DFT results

rev-vdW-DF2 run on O3(ads) on Cu(111) (remark: some starts fell apart, so it may be short-lived) finished: shortest O–Cu bond length between adsorbate and surface = 1.96 Å, O–O bond length in the adsorbate = 1.44 Å